First-principles data

BaIrPtS5O in P1 by LDA (remark: doubtful: it includes the strain energy of another functional's geometry) → formation energy referenced to the P312 phases of BaIrPtO6 and BaIrPtS6 -62.79 meV atom⁻¹